First-principles data

SevenNet-l3i5 (machine-learned potential) predicts that ordered PbSi0.25Ge0.75 (space group R3m) (remark: doubtful: it relaxed to a cell whose proportions differ from the given one's by over 8%) has a modulus of rigidity (Hill average) of 5.65 GPa, a VRH-averaged elastic modulus E of 16.26 GPa, an elastic constant C11 of 51.66 GPa, an elastic constant C12 of 36.47 GPa, an elastic constant C13 of 41.58 GPa and an elastic constant C33 of 68.45 GPa.
HSE06 predicts that AsNiZn (space group P4/nmm) has a calculated energy gap of 0.0 eV.
r2SCAN predicts that N3V2W (space group P3) ((0001) biaxial strain, ε = +2%) has a calculated energy gap of 0.0 eV.
MS-PBEl predicts that Ga2MnNi5 (space group I4/mmm) (remark: not the ground state) has a DOS within ~0.2 eV of E_F of 0.609 states/eV per atom, a spin polarization ratio near the Fermi energy of -30.98 % and a maximum local spin moment of 3.727 Bohr magnetons.
r2SCAN predicts that Au2GeO4Sr (space group I222) has a V/N of 16 Å3/atom.
r2SCAN+D3(BJ) predicts that C12H16NiO2S8 (space group P-1) (remark: without LO-TO splitting) has a highest phonon wavenumber at q = 0 (without LO–TO splitting) of 3130 cm^-1.
PBEsol predicts that Cr4Ir4Mn (space group Imm2) (remark: not the ground state) has a DOS within ~0.2 eV of E_F of 1.180 states/eV per atom, a spin polarization ratio near the Fermi energy of -5.07 % and a maximum local spin moment of 1.711 Bohr magnetons.
WC gives Cu2GaVS4 (space group I-4) (remark: doubtful) a hole effective mass (harmonic mean over directions) of 1.140 mₑ.